Calculated properties

r2SCAN+rVV10 gives hexafluorobutadiene adsorbed on bare Cu(111) (intact molecule, surface coverage 1.14 nm^-2) a minimum C-Cu distance between adsorbate C and surface Cu of 2.02 Å, a largest C-C bond length change, adsorbed minus free molecule of 0.166 Å and a maximum change in C–F bond length upon adsorption of 0.073 Å.